Computed values

Al4Sb3As (P-43m), Gd_Al defect, an ordered alloy, in the growth that favours it most, with chemical potentials relative to the elements of -2.43 eV for Gd and 0 eV for Al by r²SCAN+rVV10 with HSE06 band edges (remark: the guest's 4f shell is frozen; not checked against measurements) -> defect formation energy of the 0 charge state for EF at the valence band edge 2.16 eV, defect formation energy at mid-gap 2.16 eV
pair of neutral La and Re atoms in vacuum, lowest electronic state found, relative to the separate atoms by scalar-relativistic LDA (remark: not checked against measurements; lacks spin-orbit coupling, which matters here) -> interaction energy ΔE_int at 1.8 Å -1.048 eV, interaction energy ΔE_int at 2 Å -4.769 eV, interaction energy ΔE_int at 2.2 Å -5.716 eV
near-interface Zn_Si in a-SiO2/a-InGaZnO4 (model 2), 1.6 Å into the amorphous SiO2 from interface 2, at a site bonded to 4 O by HISS (remark: one site in one model; shallow levels aren't counted; includes a wider rearrangement of the stack) -> stable charge state at the VBM of amorphous InGaZnO4 2 e, stable charge state with the Fermi level at the conduction band minimum of a-InGaZnO4 -2 e
amorphous InZnO_x (In/Zn = 1/2), O atom (bonded to 4 Zn; to 3 Zn without the defect; 3.94 Å from the defect) at an O vacancy with one H 4.2 Å away (charge -1; as H on metal; the missing O was bonded to 2 In and 2 Zn; the metals nearest to the vacant site are In at 1.6 Å, Zn at 2.0 Å, Zn at 2.5 Å, In at 3.1 Å and Zn at 3.3 Å) by LAK on r²SCAN geometries (remark: such values missed their lab check; a learned potential made the glass; it may ionize in a larger cell; metals trap two of the electrons, and in HSE06 such forms are almost never as stable as charge +1) -> ¹⁷O C_Q 3.32 MHz
N_1 on Hf(0001) by PBEsol (remark: not checked against measurements) -> atomic adsorption energy with respect to the isolated atom (negative means binding) -8.630 eV
copper diffusing along a symmetric Σ3 (111)[1-10] tilt boundary in FCC rhodium by RPBE (remark: the same calculation in r2SCAN missed its lab check) -> energy of substitutional Cu above the most favourable Cu configuration there 0.00 eV, relative stability of the Cu_Rh–V_Rh pair (energy above the most stable Cu state there) 1.51 eV
alpha-Al2O3, Cu_i-Ga_Al complex, charge +1, atom: Cu with 6 O at 2.05 to 2.07 Å and 2 Al at 2.18 to 2.20 Å, part of the defect by r2SCAN -> ground-state Bader charge of Cu 0.54 e
reaction Cu(dmap)2* → Cu(CH3N(CH3)CH2C(CH3)O)(dmap)* + H* on Al-terminated θ-CuAl2(001), dmap: 1-dimethylamino-2-propoxide by optB88-vdW//rev-vdW-DF2 (remark: the same calculation in rev-vdW-DF2 missed its lab check; a bond is so stretched that an adsorbate may be little more than its pieces; the barrier may be too low, as DFT didn't follow the whole path; the barrier may be far too high, as the path may not begin at the reactant's lowest pose) -> activation barrier relative to the adsorbed reactant 1.43 eV
cubic perovskite SrTiO3, Mn_Sr defect by DD-RSH-CAM (remark: this method missed its lab check on levels) -> zero-phonon line (ZPL) for electron capture at q = +1 2.53 eV, reorganisation energy λ for electron capture by a centre of charge +1 2.03 eV, mean energy of the phonons coupled to electron capture by a center of charge +1 63 meV, Huang–Rhys factor (lower bound) for electron capture in the +1 charge state 32.1, classical nonradiative multiphonon (NMP) barrier for electron capture in charge state +1 0.03 eV
interstitial B diffusion along the (113) twin boundary in C54-type TiSi2, with a the shortest axis and c the longest by PBEsol (remark: not checked against measurements) -> defect formation energy at the boundary minus that of the same defect in bulk TiSi2 -0.85 eV
Si DB (back bonds: 2 Si, 1 O) + Cl near the SiO2/Si(001) interface, 1.3 Å into the Si from interface 1 by HISS (remark: one site in one model; shallow levels aren't counted; a lower structure may be missing) -> equilibrium charge state for any Fermi level position in the Si gap 0.00 e
A-type La2O3, Y_La-Si_La complex, charge 0, spin 1/2, about Cs symmetry, nucleus: Y with 7 O at 2.19 to 2.96 Å and 1 Si at 3.19 Å, part of the defect and with the most spin by PBEsol on HSE06 geometries (remark: this charge is never the stable one; the isotropic part lacks core polarization) -> isotropic part of the ⁸⁹Y hyperfine tensor -18.1 MHz, axial component b of the ⁸⁹Y hyperfine tensor (where A∥ = a + 2b) -1.05 MHz
Pca2_1 Hf0.5Zr0.5O2 (101) slab in vacuum (8 cation layers), polar axis c, Hf and Zr in alternate planes, at -3% biaxial strain, bare by r²SCAN+rVV10 (remark: not checked against measurements; it may have no barrier to the lower form; only metastable) -> mean cation–anion bond length in cation layer 7 (numbered from the positively polarized face) 2.094 angstrom, mean cation–anion bond length in cation layer 8 (numbered from the positively polarized face) 2.061 angstrom
4H-SiC (P63mc), Pd on C's site, 4H polytype, hexagonal (h) C site, neutral, 1e20 defects/cm³ by HSE06 (partly with r²SCAN force constants) + T-matrix and Boltzmann transport (remark: the same calculation in r2SCAN missed its lab check; from a small supercell, whose images affect the defect strongly) -> defect contribution to the mean phonon scattering rate at 2 THz 2.2 ns⁻¹, defect contribution to the mean phonon scattering rate at 3 THz 96 ns⁻¹, defect contribution to the mean phonon scattering rate at 4 THz 240 ns⁻¹, defect contribution to the mean phonon scattering rate at 6 THz 81 ns⁻¹, defect contribution to the mean phonon scattering rate at 8 THz 120 ns⁻¹, defect contribution to the mean phonon scattering rate at 12 THz 140 ns⁻¹
V_O near the interface of SiO2 on Si0.75Ge0.25(001), Si0.75Ge0.25 lattice-matched in plane to Si, 5.7 Å into the amorphous SiO2 from interface 1, total charge 0, reaction: Si-Si + HF → Si-F + H-Si by RPBE (remark: one path at one site in one model; the reactants have a lower arrangement; not checked against measurements) -> forward activation energy 1.28 eV, ΔE = E_final − E_initial -1.81 eV
Cu5/H-Si(111), with one H on every top Si atom, lowest form found, unreacted with the surface by PBEsol (remark: the same calculation in r2SCAN+rVV10 missed its lab check; includes a change of depth between the clusters; a larger cell may hold a lower, longer shape; rests on an intact structure that is metastable against reacting with the surface) -> energy required to break up into separate 3- and 2-atom clusters on the surface 1.71 eV
monoclinic HfO2 (P21/c), Si on Hf's site next to Ta on Hf's site, charge 0, spin 1/2, about C1 symmetry, nucleus: Hf with 7 O at 2.04 to 2.24 Å, 3.46 Å from the atom with the most spin by r²SCAN on HSE06 geometries (remark: hardly checked against measurements for such a metal; the isotropic part lacks core polarization) -> ¹⁷⁷Hf isotropic hyperfine parameter a_iso 14.0 MHz, ¹⁷⁷Hf dipolar HFC A_dip (A∥ = A_iso + 2A_dip) 0.92 MHz
TiB2 (P6/mmm), AlB2-type structure, in tension along [2-1-10], other stresses relaxed by r2SCAN -> ρv² of the slowest elastic wave at 15% elongation 109.6 GPa, ρv² of the slowest elastic wave at 17.5% elongation 21.0 GPa
diamond(111), with one H on each top C atom, recoil ejection of C from the surface, kick along the outward normal to the C atom, which has 4 C-C bonds to the surface and lies 1.59 Å below the highest atom, 0.88 nm² cell at 0 K by RPBE on r²SCAN geometries (remark: the same calculation in r2SCAN missed its lab check on differences between elements' cohesive energies) -> energy cost of removing a neutral carbon atom with all atomic positions fixed 14.88 eV
the transition state of the gas-phase protolysis SiF4 + CH3CH2OH → SiF3OCH2CH3 + HF, singlet path by ωB97X-D3(BJ) -> d(Si–F) of the breaking bond 1.93 angstrom, Si-F Mayer bond order (breaking bond) 0.60, d(H–O) of the breaking bond 1.18 angstrom, H-O Mayer bond order (breaking bond) 0.47, distance between the Si and O atoms of the bond being made 1.72 angstrom, Mayer's bond order for the nascent silicon-oxygen bond 0.90
diffusion of the Si self-interstitial along the (103)[010] symmetric tilt grain boundary in C11b WSi2 by r2SCAN (remark: not checked against measurements) -> migration barrier in the easiest direction minus the bulk's, plus the segregation energy -1.01 eV
Lu-doped antipolar orthorhombic Pbca HfO2 with 6.25% Lu on the cation sites and 1.56% charge-compensating O vacancies on the O sites, clamped to the polar phase's (111) plane at -2% biaxial strain, in its own lowest orientation, one quasi-random Hf30Lu2O63 cell by r²SCAN+rVV10 -> volume per cation site 32.44 Å³, average biaxial film stress σf (compressive negative) -8.3 GPa
N diffusion along the Σ11 (113)[1-10] symmetric tilt grain boundary in fcc Ag by r2SCAN (remark: this method missed its lab check) -> energy of substitutional N above the most favourable N configuration there 0.68 eV, relative energy of interstitial N, referenced to the most stable N state there 0.00 eV
atomic Cl adsorbed on Ru/Si-terminated CsCl-type RuSi(110) precovered with 8.2 Cl per nm², 0.97 nm² cell by r²SCAN+rVV10//rev-vdW-DF2 (remark: the same calculation in rev-vdW-DF2 missed its lab check on clean surfaces; the surface itself rearranges; the layer rearranges into a higher form than its reference, and a lower one may exist; the layer has a lower arrangement that the search missed; the search may have missed a lower arrangement of the layer) -> E_ads (negative if bound) -2.30 eV, change in adsorption energy relative to the clean surface (positive = weaker binding) 0.77 eV
the aqueous oxidation of the Zn-Se bond of Zn(OH)(H2O)2-SeH (a cluster model of ZnSe) by Br2, 3 further explicit waters, etchant at 1 mol/L, multistep oxidation by ωB97M-V/SMD//B3LYP-D4 (remark: this method missed its lab check; the metal has fewer neighbors than in many solids, so may react far more easily than its film; the metal may hold too few waters; ωB97M-V's barriers on metals are below measured ones) -> gas-phase electronic contribution to the activation free energy at 25 °C -176.6 kJ mol⁻¹, solvation part of ΔG_act (continuum model, T = 25 °C) 112.4 kJ mol⁻¹, ZPE correction to the activation free energy at 25 °C 10.5 kJ mol⁻¹, thermal enthalpy term in the activation free energy at 25 °C -7.1 kJ mol⁻¹, −TΔS‡ at 25 °C 72.2 kJ mol⁻¹
HCl-dosed clean amorphous InGaZnO4, 6.0 HCl/nm², recoil ejection of H2O from the surface, kick along the outward normal to the group H2O as a whole, which has 1 O-Ga bond to the surface and whose O lies 1.87 Å below the highest atom, 1.16 nm² cell at 0 K, one trajectory after a recoil of 2.936 eV by r²SCAN molecular dynamics (remark: may be off, as the trajectory didn't conserve energy well; a learned potential made the glass) -> Δz of H2O at 140.8 fs 3.52 angstrom, Δz of H2O at 169.3 fs 4.02 angstrom, Δz of H2O at 197.8 fs 4.51 angstrom
bare Cu(110), O atom (in ClMoO2; bonded to Mo, and to Cu of the surface) of the adsorbed product of the step MoO2Cl2 → MoO2Cl* + Cl*, coverage 0.93 per nm² by r²SCAN+rVV10 (remark: not fully relaxed in its magnetic state; the product may have lower forms) -> O–Mo bond length 1.74 angstrom, O–Cu(surf) bond length 2.02 angstrom, height h above the top non-H atom of the adsorbate-free slab 1.9 angstrom
initially clean Al(110) with 2.2 O atoms added per nm², recoil ejection of Al from the surface, kick along the outward normal to the Al atom, which has 6 Al-Al and 2 Al-O bonds to the surface and lies 1.29 Å below the highest atom, 0.90 nm² cell at 0 K, one trajectory after a recoil of 8.335 eV by r²SCAN molecular dynamics -> peak pull-back force F_max(Al) 6.76 eV/Å, outward normal displacement of Al at peak force 0.71 angstrom, polar emission angle as the Al comes clear of the surface 3 °, kinetic energy of the outgoing aluminum atom transverse to the surface normal as it comes free 0.00 eV, E_kin of the slab at the instant the ejected Al clears the surface 2.94 eV, max atomic displacement (slab atoms, at the time of Al escape) 0.49 angstrom
clean Mo(110) surface, C atom (in C4H11NSi; bonded to 3 H and C) of reacted SiH3(NEt2) (split into C4H11NSi (on Mo) and 2 × H (on Mo)), coverage 0.89 per nm² by r²SCAN+rVV10 (remark: other products may be lower) -> C–H bond length 1.09 angstrom, internuclear distance of the carbon-carbon bond 1.52 angstrom, height h above the top non-H atom of the adsorbate-free slab 4.7 angstrom
polar o-ZrO2 with 12.5% of the cations replaced by Gd and 3.12% of the O sites left vacant as compensation, clamped to the polar phase's (001) plane at 0% biaxial strain, in its own lowest orientation, one quasi-random Zr28Gd4O62 cell by r²SCAN+rVV10 -> volume per cation site 34.94 Å³, average biaxial film stress σf (compressive negative) 0.0 GPa
Ti-on-W substitutional defect in unsupported monolayer 2H-WS2 subjected to 2% equibiaxial compression by r²SCAN+rVV10 (remark: depends on the cell's size; such values missed their lab check) -> (+/0) donor level above the valence band -0.19 eV, (+/0) donor level below the conduction band 2.30 eV, CTL (+1/0) w.r.t. vacuum -6.06 eV
Ir(111) with a quarter monolayer of O adsorbed at fcc hollows in a (2×2) pattern, surface Ir atom (bonded to 9 Ir, and to Si of the adsorbate; 1.2 Å below the adsorbate-free surface's top heavy atom) beside intact adsorbed SiCl2, coverage 0.98 per nm² by r²SCAN+rVV10 (remark: a bond of the surface opens) -> shortest Ir–Ir bond length 2.65 angstrom, longest Ir–Ir bond length 2.77 angstrom, bond length between surface Ir and adsorbate Si 2.32 angstrom